Calculated properties

Formula & Space group & Theory & Remark & Hole effective mass m$_h$* harmonically averaged over directions [mₑ] \\
\hline
SrPbHf$_2$O$_6$ & P4/mmm, #123 & r2SCAN & doubtful & 1.473 \\